Formula; Symmetry; Theory; Remark; Result
Zr6RuSb2; P-62m, #189; r²SCAN; metallic, and in good metals electrons carry most of the heat; "electronic thermal conductivity by Wiedemann Franz at 300 K 5.8 W/(m K); bulk over shear modulus 2.01; longitudinal sound speed 5.18 km/s; transverse sound speed 2.83 km/s; mean sound speed 3.16 km/s; Debye temperature 337 K; minimum lattice thermal conductivity 0.77 W/(m K)"
C12H16Cl4CuN2; C2/c, #15; r²SCAN+rVV10; -; net magnetic moment 0.00 μB per atom
In12Ga3Sn; Pmmm, #47; r²SCAN; -; "interband ε2 (0.5 eV) 112; interband ε2 (0.75 eV) 67; interband ε2 (1 eV) 50; interband ε2 (1.25 eV) 41; interband ε2 (1.5 eV) 34; interband ε2 (2 eV) 17"
Ca2OBrF; C2/m; HSE06; -; "calculated least direct gap 5.26 eV; calculated band gap with spin-orbit coupling 5.16 eV"
CaCoCl4; Cmcm; r²SCAN+U+rVV10; -; net magnetic moment 0.00 μB per atom
FeCo2Ge4; C2/m, #12; r²SCAN; -; "elastic constant (C11) 248 GPa; elastic constant (C12) 74.4 GPa; elastic constant (C13) 56.5 GPa; elastic constant (C22) 197 GPa; elastic constant (C23) 80.6 GPa; elastic constant (C33) 268 GPa"
Sr2MgNi2; Immm, #71; r²SCAN; -; "interband ε2 (0.5 eV) 35; interband ε2 (0.75 eV) 35; interband ε2 (1 eV) 26; interband ε2 (1.25 eV) 20; interband ε2 (1.5 eV) 18; interband ε2 (2 eV) 16"
ThH2Se; Pmmn, #59; r²SCAN; -; volume 14.9 Å³ per atom
Pd15Zn4Sb; P4/mmm, #123; r²SCAN; -; "nearest neighbours (Pd–Zn) 2.71 Å; nearest neighbours (Pd–Pd) 2.72 Å; nearest neighbours (Pd–Sb) 2.78 Å"
Tb8CoGa3; P6_3mc, #186; r²SCAN; -; formation energy -0.46 eV per atom
ytterbium(III) chloride; P4_2/mnm, #136; r²SCAN+rVV10; -; volume 27.4 Å³ per atom
sodium beryllate; P2_1/c, #14; r²SCAN shifted to the HSE06 gap; -; "refractive index at long wavelengths 1.57; electronic permittivity 2.45; refractive index at 589 nm 1.59; birefringence at long wavelengths 0.002; birefringence at 589 nm 0.002; Abbe number 37"
CaCrP2O7; P-1, #2; r²SCAN+U shifted to the HSE06 gap; -; "refractive index at long wavelengths 1.66; electronic permittivity 2.76; refractive index at 589 nm 1.68; birefringence at long wavelengths 0.031; birefringence at 589 nm 0.032; Abbe number 70"
SrCu2Sb2O4Se2; I4/mmm, #139; HSE06; -; calculated band gap 0.00 eV
C11H11Br2N2Sb; P21/m; r²SCAN+rVV10 shifted to the HSE06 gap; -; "onset of direct absorption at 1 per μm 2.93 eV; calculated onset above band gap 0.12 eV; onset of direct absorption at 10 per μm 3.76 eV; direct absorption at 589 nm 0.00 per μm; efficiency of an ideal solar cell 0.5 μm thick by direct absorption 4.1 %"
C11H15N3O3S; P-1, #2; r²SCAN+rVV10; -; "electrons per atom (filled shells, C 2p) 2.9; band centre from the valence band top (filled shells, C 2p) -4.76 eV; electrons per atom (filled shells, H 1s) 0.6; band centre from the valence band top (filled shells, H 1s) -5.44 eV; electrons per atom (filled shells, O 2p) 4.7; band centre from the valence band top (filled shells, O 2p) -4.16 eV"
Ba4Zn3Si; Pmm2; r²SCAN; -; bulk modulus 24 GPa
MoRhPt6; C2/m, #12; r²SCAN; -; bulk modulus 282 GPa
Li3MnV4O12; P1, #1; r²SCAN+U; -; "field gradient Vzz (Mn) 3.93 ×10²¹ V/m²; field gradient's asymmetry (Mn) 0.60; quadrupole coupling size (Mn) 31.4 MHz; highest NQR line (Mn) 8.87 MHz"
CaAgGaF6; P-31c, #163; r²SCAN; -; "electrons per atom (filled shells, Ag 4d) 10; band centre from the valence band top (filled shells, Ag 4d) -0.57 eV; electrons per atom (filled shells, Ga 4s) 0.4; band centre from the valence band top (filled shells, Ga 4s) -7.16 eV; electrons per atom (filled shells, Ga 4p) 0.5; band centre from the valence band top (filled shells, Ga 4p) -5.29 eV"
Ca3Ni3Ga8; Immm; r²SCAN; -; "colour CIELAB (L*) 78; colour CIELAB (a*) 0.00; colour CIELAB (b*) 4; colour CIELAB (C*) 4"
Sc2ZrAl3; Imma; r²SCAN; -; "mean Bader basin volume (Sc) 12.7 Å³; mean Bader basin volume (Zr) 18.1 Å³; mean Bader basin volume (Al) 24.0 Å³"
LaYMg6; P-6m2, #187; r²SCAN; -; states at the Fermi level 0.84 per eV per atom
Nb2Fe3Cu; P6_3/mmc, #194; r²SCAN; -; "electrons per atom (filled shells, Nb 4d) 4.4; band centre from the Fermi level (filled shells, Nb 4d) -2.31 eV; electrons per atom (filled shells, Fe 3d) 6.7; band centre from the Fermi level (filled shells, Fe 3d) -2.66 eV; electrons per atom (filled shells, Cu 3d) 9.6; band centre from the Fermi level (filled shells, Cu 3d) -3.64 eV"